DFT results

DFT-PBEsol run on NbRu5CoAl5 (space group I-4m2) finished: volume = 13.3 Å3/atom
MACE-MPA-0+D3(BJ) (machine-learned potential) run on ScGaAlN3 (scandium gallium aluminum nitride) (space group P3m1) finished: volume = 9.7 Å3/atom
DFT-PBEsol run on intermetallic Fe5RhPt2 (space group P3m1) finished: volume = 12.9 Å3/atom
DFT-r2SCAN run on Al5N3As2 (space group Cm) finished: volume = 14.4 Å3/atom